First-principles data

SrBiVO₅ (space group P-1, No. 2) by HSE -> calculated min. direct gap 4.09 eV
ZnNiSi₂O₆ (space group C2/c, No. 15) by r²SCANh (remark: the magnetic order is undecided) -> magnetic moment per atom 0.00 μ_B/atom